First-principles data

| crystal | symmetry | case | theory | remark | result |
|---|---|---|---|---|---|
| SiSeS | P2$_{1}$/c | - | r²SCAN+D4 | - | compression modulus 16 GPa |
| ScPtP | P-6m2 | - | DFT-r2SCAN | - | compression modulus 145 GPa |
| Na$_{2}$BaSi$_{4}$ | Ima2 | - | DFT-HSE06 | - | calculated bandgap 1.6 eV |
| MnSn$_{2}$Te$_{4}$ | R-3m | - | r²SCAN+rVV10 | - | E$_{f}$ -0.3 eV/atom |
| NaZr$_{4}$Se$_{8}$ | R-3m | - | DFT-r2SCAN | - | cell volume per atom 27 Å³ per atom |
| CaNi4O8 | R-3m | - | DFT-r2SCAN | - | mass per unit volume 4.34 g/cm^3; decomposition energy (negative if stable) -22 meV atom⁻¹; cohesive energy of the solid 4.73 eV/atom |
| CaLu$_{2}$O$_{4}$ | Pnma | (001) facet | r²SCAN+rVV10 | - | valence band maximum below the vacuum level 5.7 eV |
| Co$_{5}$Al$_{6}$ | P-3m1 | - | DFT-r2SCAN | - | total magnetic moment per atom 0.0 μB per atom |
| Zn$_{2}$SiO$_{4}$-III | Pnma | - | a search for surface states (r²SCAN) | may differ on a face or cut of like energy | calculated band gap narrowing due to unoccupied surface states 0.00 eV; calculated extent of occupied surface states into the band gap 0.38 eV; calculated energy range of the band gap covered by surface states 0.38 eV |
| BaCuS$_{3}$ | P2$_{1}$ | - | r²SCANh | - | E$_{f}$ -1.1 eV/atom |
| Pr$_{3}$TaO$_{4}$Br$_{6}$ | P6$_{3}$/m | - | r²SCAN+rVV10 | 4f moments left out | total magnetic moment per atom 0.0 μB per atom |
| GeSiTe3 | P21/c | - | DFT-r2SCAN | - | total magnetic moment per atom 0.0 μB per atom |
| Hf$_{10}$Ga$_{3}$Sb$_{3}$ | P-62m | - | DFT-r2SCAN | - | compression modulus 128 GPa |
| Hf$_{5}$Se | C2/m | (001) facet | DFT-r2SCAN | - | work function Φ 3.8 eV |
| Bi2Sn2Se5 | P-3m1 | - | HSE06+D3 | - | cell volume per atom 27 Å³ per atom |
| Ti$_{5}$Ru$_{6}$Al | Immm | (101) facet | DFT-r2SCAN | - | work function Φ 4.0 eV |